DFT results

the gas-phase dissociative electron attachment e⁻ + HfCl3(O2CH) → HfCl2(O2CH) + Cl⁻ by B2GP-PLYP-D3(BJ)//ωB97X-D3(BJ) (remark: not checked against measurements) => minimum energy thermochemically required for the reaction at 0 K 1.73 eV
P-doped Σ11(332)[1-10] symmetric tilt grain boundary in bcc Mo, interstitial occupancy, solute areal density of 1.07×10¹⁴ cm⁻² by LAK + Landauer transport (remark: the same calculation in r2SCAN missed its lab check on pure metals' clean boundaries; may not be converged) => excess specific resistance relative to the clean boundary 0.030 fΩ m², ASR (area-specific resistance) 0.987 fΩ m², average reflection probability R 53.3 %, ballistic Landauer conductance per unit area 0.5401 ×10¹⁵ S/m²
In-Ga-Zn oxide (amorphous, 3:2:1 metal atomic ratio), Zn atom (neighbours O at 1.94, 2.04, 2.10 and 2.10 Å; nearest metal Ga at 2.81 Å; 3.31 Å from the defect) at an O vacancy holding one H (charge 0; as H on metal; the missing O was bonded to 2 In and 1 Ga; nearest metals Ga at 1.9 Å, In at 2.0 Å, In at 2.3 Å, Ga at 3.3 Å and Zn at 3.4 Å) by HSE06 on r2SCAN geometries (remark: not checked against measurements; a learned potential made the glass; it may ionize in a larger cell; the isotropic part lacks core polarization; this form is never the stable one in HSE06) => isotropic value of the ⁶⁷Zn hyperfine A tensor 59.3 MHz, smallest-magnitude ⁶⁷Zn A-tensor principal component 53.4 MHz, intermediate-magnitude ⁶⁷Zn A-tensor principal component 54.7 MHz, zinc-67 principal hyperfine parameter A of largest magnitude 70.0 MHz
BN in P63mc, I1 stacking fault on (0001) by HSE06 on r2SCAN geometries => electron potential-energy step across the fault, towards the cation face -0.045 eV
surface reaction cyclo[C(CH3)(NCH3)N(CH3)SiH](ads) → cyclo[C(CH3)(NCH3)N(CH3)Si](ads) + H(ads) on Ir(111) by harmonic transition-state theory on RPBE//rev-vdW-DF2 => log10(k_rev/s⁻¹) at 300 °C, per site at unit coverages 3.3
m-HfO2, C_O-H_i complex, O site, CN = 4 (Hf), d_avg = 2.20 Å, M = 1 μB (q = -2), 0 μB (q = -3) by HISS (remark: one charge is never the lowest (negative U); the pair isn't bound at some charges) => mass-weighted structural difference ΔQ = (Σ mi ΔR_i²)^½ between charge states -2 and -3 2.54 amu^½ Å, largest atomic displacement between the -2 and -3 charge states 0.10 angstrom
(101) surface of α-cristobalite SiO2 with 4.9 Q³ silanols/nm², band of the symmetric C-H stretch of CH3 bonded to O (2 modes per cell) at the reacting site after the step O-H* + Si(nPr)(OMe)3 → O-Si(nPr)(OMe)2* + MeOH, slab model with a cell area of 1.6 nm² by r2SCAN+rVV10 (remark: such values missed their lab check in r2SCAN+rVV10; the product may have lower forms) => intensity-weighted centroid of the harmonic frequencies 3010 1/cm, Morse-corrected vibrational frequency 2881 1/cm, ω_harm (D in place of H) 2156 1/cm
Si dangling bond with two Si and one O back bonds near the Si(001)/Al2O3 interface, 0.6 Å into the Si from interface 1, the upper (001) face of Si against Al2O3, total charge 0, reaction: Si-H + H2O → Si-OH + H2 by HISS (remark: one path at one site in one model; not checked against measurements) => ETS − EIS 1.42 eV, reverse reaction barrier 1.34 eV, total-energy change from initial to final state 0.08 eV
In-Ga-Zn oxide (amorphous, 1:1:2 metal atomic ratio), O atom (bonded to 1 Ga and 3 Zn; 2.54 Å from the defect) at interstitial H (charge +1; as a hydroxyl; nearest metals Ga at 2.5 Å, Zn at 2.6 Å, Zn at 2.6 Å, Ga at 2.7 Å and In at 2.7 Å) by LAK on r2SCAN geometries (remark: such values missed their lab check; a learned potential made the glass) => ¹⁷O NMR quadrupolar coupling parameter C_Q -1.24 MHz
the gas-phase oxidative addition Ir(EtCp) + HCl → IrH(EtCp)Cl by ωB97X-D3(BJ) => first reactant's Hirshfeld charge on iridium 0.04 e, reacting Cl-H bond distance in reactant 2 1.28 angstrom, Mayer bond order (MBO) of the reactive Cl–H bond in the second reactant 0.99, chlorine partial charge in reactant 2 (Hirshfeld scheme) -0.13 e
gaseous RhMe2⁻, singlet, anion of: dimethylrhodium by r2SCAN-D4//ωB97X-D3(BJ) => singlet–triplet splitting ΔEST (triplet minus singlet, no ZPE) 0.62 eV
amorphous Al2O3 with 7.2 OH per nm², reaction O-H* + SiH3Me → O-SiH2Me* + H2 (SiH3Me = methylsilane), 1.11 nm² cell by HSE06-D3(BJ)//r2SCAN+rVV10 (remark: not checked against measurements; one patch of a glass that a learned potential made; the slab has a lower form) => E(separated products) − E(separated reactants), with the surface annealed -0.80 eV
gas-phase dissociative electron attachment e⁻ + SiCl(OMe)3 → Si(OMe)3⁻ + Cl by ωB97M-V//ωB97X-D3(BJ) (remark: not checked against measurements) => minimum energy thermochemically required for the reaction at 0 K 3.73 eV
the gas-phase reaction SnF4 → SnF3 + F by a collision-limit estimate on r2SCAN-D4//PBE0-D3(BJ) (remark: not checked against measurements) => log10(k∞,max/s⁻¹) at 200 °C -30.5, log10(k∞,max/s⁻¹) at 300 °C -22.1, log10(k∞,max/s⁻¹) at 400 °C -16.2
adsorbed H atom on the Si-terminated CoSi2(111) surface precovered with 6.3 CH2CHCH2/nm², periodic surface cell of 1.12 square nanometres by rev-vdW-DF2 (remark: the surface itself rearranges; the search may have missed a lower arrangement of the layer) => Bader charge on the adsorbate (net) -0.17 e, ΔWF on adsorption -0.03 eV, highest harmonic vibrational frequency of the adsorbate 1995 1/cm
bare C54-TiSi2(001), surface Si atom (bonded to 4 Ti, and to Ge of the adsorbate; 0.1 Å above the adsorbate-free surface's top heavy atom) beside reacted GeH4 (split into GeH3 (on Si and Ti) and H (on Si and Ti)), coverage 0.64 per nm² by r2SCAN+rVV10 (remark: the thin slab distorts; the surface is metastable, as it has a lower form; other products may be lower) => shortest Si–Ti bond length 2.61 angstrom, maximum bond distance r_max(Si–Ti) 2.84 angstrom, bond length between surface Si and adsorbate Ge 2.44 angstrom
gaseous Bi(vinyl)2, name: divinylbismuth by B2GP-PLYP-D3(BJ)//ωB97X-D3(BJ) (remark: not checked against measurements) => ionization energy without geometry relaxation 6.89 eV, adiabatic IP 6.89 eV, vertical electron affinity 1.11 eV, adiabatic electron affinity EA_ad 1.25 eV, E(neutral) − E(anion) at the anion's equilibrium geometry 1.23 eV
Y-substituted Pbca ZrO2 (antipolar orthorhombic), Y/(all cations) = 6.25%, compensating O vacancy site fraction = 1.56%, Zr30Y2O63 SQS supercell, one configuration, matched to the polar phase's (111) plane at -1% biaxial strain, own lowest-energy orientation by HSE06 on r2SCAN+rVV10 geometries (remark: not checked against measurements) => HOMO offset relative to the polar Pca2_1 film, with levels aligned at the anions -0.10 eV, conduction-band-minimum shift from the polar Pca21 film's value, anion-aligned -0.05 eV
Si0.5Ge0.5(100)-(2×1), with one Cl on each dimer atom, etch step (*Si)GeCl3 + *Si-Cl → *Si-*Si + GeCl4(g), where the two that stay were already bonded before the step (GeCl4 leaving, with a neighbour's Cl; once the site has reacted with 2 Cl2), at a site where one Ge atom starts bonded to Cl at 2.17, Cl at 2.17, Cl at 2.17, Si at 2.52 Å, 1.22 nm² cell by rev-vdW-DF2//r2SCAN+rVV10 (remark: r2SCAN+rVV10 missed its lab check on desorption; includes the strain of a crowded layer; one random arrangement of the alloy) => net reaction energy after product desorption 0.21 eV, E_des(product) 0.34 eV
WF6 precursor or reactant on a fluorinated monoclinic ZrO2(-111) surface with 18.0 fluorine atoms per nm², molecularly adsorbed at 0.75 per nm² by HSE06-D3//r2SCAN+rVV10 (remark: not checked against measurements; the surface is metastable, as it has a lower form) => adsorption energy E_ads (negative = exothermic) -0.53 eV
a-InGaZnO4 at a low density of 5.24 g/cm³, In atom (bonded to 4 O at 2.02 to 2.17 Å), defect-free, melt-quenched sample 4 by LAK on r2SCAN geometries (remark: such values missed their lab check, which had only other elements; a learned potential made the glass) => QCC C_Q for In-115 321 MHz
mono-F-terminated Si(111), one F per top-layer Si, etch step (*Si)3Si• + CHF3(g) → (*Si)3SiF + CHF2(g) (the dangling bond taking F from CHF3), in-plane supercell area: 1.15 nm2 by RPBE//r2SCAN+rVV10 (remark: not checked against measurements) => adsorption energy before reaction (negative if bound) 0.11 eV, ΔEr from isolated reactants to desorbed products -0.19 eV, reaction energy to the adsorbed products, referenced to the separated reactants, excluding desorption -0.13 eV, E_des(product) -0.07 eV
self-standing CeO2(100) film of 8 cationic layers derived from the bulk Fm-3m fluorite structure, clean surface by one-shot HSE06 on r2SCAN+rVV10 orbitals and geometries (remark: not checked against measurements; one-shot gaps come out too wide in this compound; the k-mesh can miss a band edge) => Eea relative to the bulk conduction-band edge (mean of both sides) 3.67 eV
wurtzite ZnO with Mg on 8.33% of the cation sites, stress-free, one quasi-random Zn44Mg4O48 cell, single domain by LDA (remark: not checked against measurements) => piezoelectric modulus e33 1.34 C/m2, piezoelectric modulus e31 -0.68 C/m2, piezoelectric modulus e15 -0.52 C/m2, e31,f piezoelectric coefficient of a substrate-clamped film -1.39 C/m2